Computed values

* CaMgHf2P4 (P4/mmm), +2.25% shear strain between [110] and [001]: r2SCAN mean nearest-neighbor separation 2.667 angstrom, minimum first-shell distance around Mg 2.667 angstrom, longest Mg bond length in the first coordination shell 2.691 angstrom
* ZrWN₂ (P-6m2): PET-OMAD-S (machine-learned potential) formation energy per atom -1.06 eV per atom
* Al₃NAs₂ (P3m1): PET-OMat-S+D3(BJ) (machine-learned potential) mean atomic volume 18.2 A^3/atom
* Nb₈Ni₂AlSi (P422): PBEsol near-Fermi-level density of states (DOS, window half-width ≈ 0.4 eV) 0.880 states/eV per atom